Simulation summary

- AlNbO4 (space group F-43m): r²SCAN E_f -2.98 eV atom⁻¹
- trigonal LaZrPO6 (space group #149): GGA-PBEsol electron band mass 0.68 m_0
- tetragonal AuIn3As2Te2 (space group #115), under 6 GPa pressure: r²SCAN lattice constant a 4.288 Å, unit cell dimension c 12.28 Å, calculated density 6.961 g/cm3, average nearest-neighbor distance ⟨d_NN⟩ 2.606 Å, shortest In–neighbor distance in the first coordination shell 2.580 Å, longest In bond length in the first coordination shell 2.741 Å
- orthorhombic Ga3Al2P3Sb2 (space group #44), -1% equibiaxial strain in (001): GGA-PBEsol V/N 23.0 Å^3/atom
- monoclinic YScGe2O7 (space group #5): r²SCAN lattice constant a 6.824 Å, lattice parameter b 8.824 Å, unit cell dimension c 4.885 Å, calculated density 4.507 g/cm3, average nearest-neighbor distance ⟨d_NN⟩ 1.822 Å, conventional-cell β 101.5 °
- monoclinic Mg5NbO6 (space group #12): GGA-PBEsol (remark: doubtful: a missing or small moment may come from starting with too little spin, or none) DOS near E_F (about ±0.4 eV) 0.569 states/eV per atom
- orthorhombic sulfurous anhydride (SO2) (space group #41): HSE12s calculated electronic band gap 4.38 eV
- orthorhombic HgCd3O4 (space group #47), uniaxially strained by -1.5% along [010]: BEEF-vdW V/N 14.3 Å^3/atom
- orthorhombic TiPtSi (space group #62): LDA V/N 14.2 Å^3/atom
- Y2AgP2O (space group C2/m): HSE03 calculated electronic band gap 0.23 eV
- Cu2Ga2SSe3 (space group C2): r²SCAN (remark: without LO-TO splitting) highest Γ-point phonon frequency 327 1/cm
- orthorhombic Ga2BP3 (space group #44): r²SCAN lattice constant a 3.609 Å, lattice parameter b 10.89 Å, unit cell dimension c 5.210 Å, calculated density 3.945 g/cm3, average nearest-neighbor distance ⟨d_NN⟩ 2.113 Å
- AgGaGe5 (space group P4/mmm): HISS+SOC DOS near E_F (about ±0.2 eV) 0.307 states/eV per atom
- hexagonal FeCo4Mn (space group #191), uniaxially strained by +1.2% along [0001]: OFR2 (remark: doubtful) DOS near E_F (about ±0.2 eV) 0.874 states/eV per atom, spin polarization P close to the Fermi level -45.08 %, maximum site-projected spin moment 3.252 μ_B
- monoclinic Ta3W (space group #10): LDA V/N 16.6 Å^3/atom
- orthorhombic LuCuOS (space group #67): GGA-PBEsol K_0 97 GPa
- BaAl2O4 (space group P6322), -1.5% uniaxial strain along [1-100]: HSE lowest optical phonon frequency at Γ (imaginary shown as negative) 48.72 1/cm
- monoclinic indium monoantimonide (InSb) (space group #11): GGA-PBEsol intrinsic resistivity at 300 K 23.7 micro-ohm cm
- orthorhombic Ba2Cu (space group #38): GGA-PBEsol V/N 40.3 Å^3/atom
- cubic TiNbAl2 (space group #225): GGA-PBEsol (remark: doubtful) DOS near E_F (about ±0.2 eV) 1.016 states/eV per atom
- BaAg2SiS2Te2 (space group C2): HSE calculated direct gap E_g,dir 1.716 eV, direction-averaged hole mass m_h (harmonic mean) 0.453 m_0
- orthorhombic LiMgInO3 (space group #44): MVS (remark: doubtful) direction-averaged hole mass m_h (harmonic mean) 1.182 m_0
- tetragonal BaCa2LaIr (space group #123): GGA-PBEsol V/N 36.1 Å^3/atom
- triclinic CsVTeSe2 (space group #2): r²SCAN ω_max(Γ) of the simulation cell 359.2 1/cm
- tetragonal NaCa3Zn2 (space group #99): PET-OMat-S (machine-learned potential) G_VRH 11.58 GPa, Young's modulus E in the Hill approximation 28.12 GPa, C11 35.92 GPa, C12 10.09 GPa, C13 10.32 GPa, C33 19.88 GPa
- tetragonal BeMgSi2P4 (space group #82): LDA calculated direct gap E_g,dir 1.185 eV
- LiAgPbSnS2Se2 (space group P1): GGA-PBEsol (remark: doubtful) electron band mass 0.55 m_0
- hexagonal Sr2FeAuP2 (space group #187): PET-OMat-S (machine-learned potential) (remark: not the ground state) lowest optical phonon frequency at Γ (imaginary shown as negative) 67.33 1/cm
- trigonal PbHg2SeTe2 (space group #156): r2SCAN+rVV10 DOS near E_F (about ±0.2 eV) 0.276 states/eV per atom
- NaLi2LaBi2 (space group P-3m1): HSE calculated direct gap E_g,dir 1.311 eV
- monoclinic Pb2Se3S (space group #6): PET-OMat-S (machine-learned potential) V/N 31.7 Å^3/atom
- orthorhombic Ca2CdBi2 (space group #36): PET-OMat-S (machine-learned potential) E_f -0.63 eV atom⁻¹